r2SCAN+rVV10 gives C3H9AlCl2OSi in P2_1/c, no. 14 a shear modulus μ of 3.8 GPa, an E-modulus of 9.7 GPa, a Poisson ratio (ν) of 0.29, a D$_{calc}$ of 1.44 g/cc, a bulk modulus B of 7.4 GPa and a universal anisotropy index A^U of 0.69.

r2SCAN predicts that Ir$_2$PtGe$_4$ in C2/m, monoclinic has a shear modulus μ of 62.5 GPa, an E-modulus of 163 GPa, a Poisson ratio (ν) of 0.30, a D$_{calc}$ of 11.5 g/cc, a bulk modulus B of 135 GPa and a universal anisotropy index A^U of 0.44.

r2SCAN predicts that Ti3Co2In3 in P-62m has a shear modulus μ of 73.2 GPa, an E-modulus of 183 GPa, a Poisson ratio (ν) of 0.25, a D$_{calc}$ of 7.55 g/cc, a bulk modulus B of 121 GPa and a universal anisotropy index A^U of 0.01.

r2SCAN gives Ti5Zn in Cmmm a shear modulus μ of 54.3 GPa, an E-modulus of 140 GPa, a Poisson ratio (ν) of 0.29, a D$_{calc}$ of 5.04 g/cc, a bulk modulus B of 108 GPa and a universal anisotropy index A^U of 2.0.